{"compound": "single N adatom on the Ti(0001) surface", "method": "r²SCAN+rVV10", "remark": "not checked against measurements", "ΔE_ads from the free atom (negative = exothermic) [eV]": -7.802}
{"compound": "AlN (aluminium nitride)", "system": "Ge_N, charge 0, spin 1/2, about C1 symmetry, nucleus: Al with 3 N at 1.87 to 1.89 Å and 1 Ge at 2.24 Å, 2.24 Å from the atom with the most spin", "method": "HSE06", "²⁷Al CQ [MHz]": 1.76, "ηQ": 0.34, "N↑ − N↓ in the atom's Voronoi cell [electrons]": 0.018, "local s-channel spin population (PAW-sphere projection) [electrons]": -0.001, "p-projected spin magnetization within the atom's PAW sphere [electrons]": 0.001, "d-orbital spin population in the atom's PAW sphere [electrons]": 0.004}